Within HSE06+D3(BJ), HfTi2Te5Se [Cc, monoclinic] (remark: doubtful: it includes the strain energy of another functional's geometry) is found to have a ΔH_mix relative to HfTi2Se6 (P-31c) and HfTi2Te6 (P-31c) of 5.984 meV/atom.